First-principles data

| formula | symmetry | system | method | remark | result |
|---|---|---|---|---|---|
| NaCuSe | P4/nmm | (100) surface, 8.1 Å film | GGA-PBEsol | - | mean nearest-neighbour distance 2.529 Å; geometric slab thickness excluding atomic radii 6.152 Å; shortest interatomic distance 2.368 Å |
| TiPtSi2 | Pmn21 | (100) surface, 7.1 Å film | GGA-PBE | - | mean nearest-neighbour distance 2.427 Å; geometric slab thickness excluding atomic radii 5.623 Å; shortest interatomic distance 2.373 Å |
| ordered Sc0.5In0.5N | - | (11-20) thin film, about 8 Å thick ({110} on the underlying cubic axes), with As for the outermost N | GGA-PBEsol | - | mean nearest-neighbour distance 2.275 Å; height difference Δz between the highest and lowest atoms 8.784 Å; distance from a substituted site to the nearest host atom in the film 2.562 Å |
| AuCu3Sn4 | P-3m1 | (10-10) surface, 3.6 Å film | GGA-PBEsol | - | mean nearest-neighbour distance 2.567 Å; geometric slab thickness excluding atomic radii 2.104 Å; shortest interatomic distance 2.512 Å |
| MnFe | P4/mmm | (110) surface, 5.1 Å film | GGA-PBEsol | doubtful | mean nearest-neighbour distance 2.393 Å; geometric slab thickness excluding atomic radii 3.364 Å; shortest interatomic distance 2.386 Å |
| B20 CoGe | - | (001) surface, 9.2 Å film | GGA-PBEsol | - | mean nearest-neighbour distance 2.342 Å; geometric slab thickness excluding atomic radii 7.754 Å; shortest interatomic distance 2.299 Å |
| Cs2PdI6 | I4/mmm | (100) surface, 18.5 Å film | r²SCAN | - | mean nearest-neighbour distance 2.980 Å; geometric slab thickness excluding atomic radii 17.37 Å; shortest interatomic distance 2.649 Å |
| alpha-ZrSi | - | (100) surface, 6.9 Å film | GGA-PBEsol | - | mean nearest-neighbour distance 2.547 Å; geometric slab thickness excluding atomic radii 5.365 Å; shortest interatomic distance 2.424 Å |